Simulation summary

1. trigonal ScAgTe2 (scandium silver telluride) (P-3m1): B1WC theoretical smallest valence-to-conduction band gap at the same k-point 1.738 eV
2. monoclinic YNi3ZnAl intermetallic (P2/m): LDA (remark: doubtful: it includes the strain energy of another functional's geometry) enthalpy of formation -0.52 eV per atom
3. monoclinic Ag2Sc2SSe3 (C2): SG4 theoretical E_gap 1.55 eV
4. ZrSi2CGe2 (Imm2), +1.5% biaxial strain in the (100) plane: HISS density of states N(E) averaged over approximately E_F ± 0.2 eV 0.284 states/eV per atom, ⟨σ_∥⟩ (tension positive) 3.872 GPa
5. cubic Sr6GeO8 (Fm-3m): SevenNet-0+D3(BJ) (machine-learned potential) enthalpy of formation -2.66 eV per atom
6. orthorhombic ScTaB2 (scandium tantalum boride) (Amm2): PBEsol mean atomic volume 11.8 A^3/atom
7. orthorhombic Cs2NaLiTeSe (I2_12_12_1): PBEsol+D3(BJ) enthalpy of formation -1.12 eV per atom
8. cubic Ta2NbRu intermetallic (Fm-3m): LDA density of states N(E) averaged over approximately E_F ± 0.2 eV 0.592 states/eV per atom, mean Fermi velocity ⟨v_F⟩ 5.049 10⁵ m/s
9. LaAu2Zn2 (I4/mmm), +1.5% uniaxial strain along [001]: HSE06 density of states N(E) averaged over approximately E_F ± 0.2 eV 0.487 states/eV per atom
10. trigonal MgCdSnS3 (magnesium cadmium tin sulfide) (P3m1), under biaxial strain of +0.5% in the (11-20) plane: r²SCAN (remark: without LO-TO splitting) ω_max(Γ) 296 cm^-1
11. orthorhombic Sr2Ni2InSn5 intermetallic (Amm2): r²SCAN ρ_calc 6.789 g/cm3, mean nearest-neighbor separation 2.709 Å, cell length a 6.684 Å, lattice parameter b 6.692 Å, cell parameter along the c axis 10.95 Å, average distance between each Sn atom and its closest neighbour 2.546 Å
12. Ac4SeS3Br4 (I-42m): r²SCAN m_e* 0.61 m_e
13. monoclinic BaNbSbO6 (Cm): r²SCAN cell length a 10.06 Å, lattice parameter b 3.951 Å, cell parameter along the c axis 7.886 Å, ρ_calc 5.201 g/cm3, mean nearest-neighbor separation 1.986 Å, angle β between the conventional lattice vectors a and c 114.2 deg
14. monoclinic InGaAl4P2Bi4 (Cm): PET-OMat-S (machine-learned potential) G_H 25.87 GPa, aggregate Young's modulus Y (VRH) 65.28 GPa, ν_H 0.262, longitudinal sound velocity v_l (polycrystalline) 3.800 km/s, isotropic aggregate V_S 2.159 km/s, Θ_D (elastic) 230.8 K
15. tetragonal FeIr2Al3 intermetallic (P4/mmm): PBEsol C33 395.6 GPa, C44 143.4 GPa, largest local spin magnetic moment μ_spin 0.096 μB, ν_H 0.254, longitudinal sound velocity v_l (polycrystalline) 6.014 km/s, isotropic aggregate V_S 3.455 km/s
16. orthorhombic AcAg2BS4 (I222): HSE06 (remark: doubtful; without LO-TO splitting) ω_max(Γ) 648 cm^-1
17. In2CO (I-42d): MACE-MPA-0 (machine-learned potential) mean atomic volume 16.5 A^3/atom
18. trigonal ZrNbWN3 (zirconium niobium tungsten nitride) (P-3m1): PBEsol mean atomic volume 10.7 A^3/atom
19. In2SnTe5 (P1): HSE06 (remark: doubtful: it includes the strain energy of another functional's geometry) enthalpy of formation -0.26 eV per atom
20. Ta3VW4 (Cmmm): HISS+SOC density of states N(E) averaged over approximately E_F ± 0.2 eV 0.670 states/eV per atom
21. orthorhombic Ta4CuNi2 intermetallic (Cmmm): HSE06 enthalpy of formation -0.05 eV per atom
22. tetragonal B2NAs (P-4m2): GW (G0W0@r²SCAN) theoretical E_gap 0.88 eV
23. orthorhombic TiZr2N (titanium zirconium nitride) (Immm): PBEsol mean atomic volume 16.5 A^3/atom
24. trigonal LaAgCdSb2 (lanthanum silver cadmium antimonide) (P3m1), +1.5% shear deformation between [11-20] and [1-100]: r²SCAN energy difference ΔE with respect to the unstrained lattice 0.638 meV/atom, shear stress 0.474 GPa
25. rhombohedral BaMg8As6 (barium magnesium arsenide) (R-3): PBEsol directional harmonic mean hole mass ⟨1/m_h*⟩⁻¹ 0.228 m_e, G_H 25.73 GPa, aggregate Young's modulus Y (VRH) 65.87 GPa, C11 89.32 GPa, C12 41.33 GPa
26. orthorhombic B3As2Sb (Imm2), ε = +3% along [010], all other strain components zero: PBEsol theoretical smallest valence-to-conduction band gap at the same k-point 1.053 eV
27. wurtzite beryllium telluride, under biaxial strain of -0.75% in the (11-20) plane: DD-RSH-CAM theoretical E_gap 2.94 eV; vs experiment: unstrained BeTe (zinc blende, F-43m): band gap = 2.8 eV (300 K, indirect, optical reflection)
28. HfCrPt4 (Pmmm): r²SCAN (remark: not the ground state) density of states N(E) averaged over approximately E_F ± 0.2 eV 0.694 states/eV per atom, spin polarization P close to the Fermi level 36.05 %, largest local spin magnetic moment μ_spin 3.054 μB
29. orthorhombic Hf3Sc5In intermetallic (Imm2): HSE06 enthalpy of formation -0.02 eV per atom
30. trigonal sodium hexafluorobismuthate (NaBiF6) (P312): HSE06 theoretical smallest valence-to-conduction band gap at the same k-point 5.597 eV
31. tetragonal Na3LiTe2 (sodium lithium telluride) (P-4m2): BEEF-vdW C13 14.42 GPa, C33 38.47 GPa, C44 9.46 GPa, ν_H 0.289, longitudinal sound velocity v_l (polycrystalline) 3.505 km/s, isotropic aggregate V_S 1.909 km/s
32. rhombohedral KCu2BiCl6 (potassium copper bismuth chloride) (R-3): MS2 theoretical E_gap 2.07 eV